First-principles data

Calculations on Ge3Se5F2 (C2221) with HSE06+D3 yield a formation energy of -0.8 eV per atom.
Calculations on the (110) surface of cubic perovskite BaNbO3 (Pm-3m) with r2SCAN yield a surface energy of 1.5 J/m².
Calculations on the barium lanthanum zirconium nitride BaLa₇Zr₆N₁₄ (R3̄) with r2SCAN yield a density of 7.16 g/cm³, a cohesive energy of 6.27 eV/atom and a states at Fermi level of 0.243 per eV per atom.
With r²SCAN+rVV10, we obtain for CsNaSiAs₂ (C2/m) a net magnetic moment of 0.0 μB per atom.
With r2SCAN, we obtain for a (111) slab of lutetium zirconium oxide Lu₂Zr₂O₇ (C2/m) a surface energy of 1.0 J/m².
With r2SCAN, we obtain for the sodium boride NaB₆ (Cmmm) a net magnetic moment of 0.0 μB per atom.
With r²SCAN+D4, we obtain for beta-TeO2 (Pbca) an exfoliation energy of 25.1 meV/Å² and an exfoliation energy without the dispersion term of 12.6 meV/Å².
With r2SCAN, we obtain for the scandium aluminum nitride Sc₃Al₂N₂ (R3̄m) a density of 3.42 g/cm³, an energy above competing phases of 170 meV/atom, a cohesive energy of 5.42 eV/atom and a states at Fermi level of 0.49 per eV per atom.
Calculations on a (100) slab of CaMgNi₄ intermetallic (F4̄3m) with r2SCAN yield a surface energy of 1.6 J/m².
With r²SCAN+rVV10, we obtain for Sn8Ge23TcTe32 (Cm) a net magnetic moment of 0.0 μB per atom.
With r2SCAN, we obtain for TaMo35N19 (Cm) a net magnetic moment of 0.0 μB per atom.
Calculations on the erbium gold antimonide Er₃Au₃Sb₄ (I4̄3d) with r2SCAN yield a volume of 24 Å³ per atom.
Calculations on the (11-20) surface of CsTi2TaS6 (P63/mcm) with r2SCAN yield a work function of 4.5 eV.
With r²SCANh, we obtain for Ag15CuNbP15N32 (I-4) a density of 6.26 g/cm³.
Calculations on Rb4Gd2MgHfO8 (Cmcm) with r²SCAN+U ΔSCF, scaled to measurement yield an estimated energy of Ce³⁺'s lowest 4f-5d absorption of 2.07 eV.
With r²SCAN+rVV10, we obtain for a (112̄0) slab of Zn₂TeSe (R3m) a surface energy of 0.4 J/m².
Calculations on a (100) slab of bismuth tantalum nitride BiTa₂₉N₅₀ (Amm2) with r2SCAN (remark: may be polar) yield a surface energy of 1.6 J/m².
Calculations on the indium tin telluride InSnTe₂ (R3̄m) with r2SCAN yield a shear modulus of 16 GPa and a Young's modulus of 43 GPa.
With r²SCAN+rVV10, we obtain for the cesium tantalum oxide Cs₆TaO₄ (C222₁) a volume of 46 Å³ per atom.
With r²SCAN+rVV10, we obtain for TaSe2 (P-3) a bulk modulus of 42 GPa. In the lab, TaSe2 (phase not stated) shows a bulk modulus of 44 GPa.
With r2SCAN, we obtain for Sr₁₂Ti₁₀GeSiO₃₆ (P2/m) a bulk modulus of 188 GPa.
Calculations on La₆O₈(O₂) (C2/m) with r2SCAN yield a density of 6.32 g/cm³, an energy above competing phases of 23 meV/atom and a cohesive energy of 6.71 eV/atom.
With r²SCAN+rVV10, we obtain for Ag₂ZnSiSe₄ (I4̄) a formation energy of -0.4 eV per atom.
Calculations on BaSrAs (R3m) with vdW-DF-cx yield a largest atomic moment of 0.06 μB, a magnetisation of 0.08 T and a size of the spin polarisation at Fermi level of 55 %.